Computed values

| Compound | Symmetry | Case | Functional | DOS within ~0.4 eV of EF [states/eV per atom] | Spin polarization P close to the Fermi level [%] | Total spin moment per cell [Bohr magnetons] | Maximum atom-resolved spin moment [Bohr magnetons] |
|---|---|---|---|---|---|---|---|
| MnPtCu2 | P4/mmm | Zn substituting for Pt, 1 in 8 | DFT-PBEsol | 0.514 | -46.78 | 35.2 | 3.818 |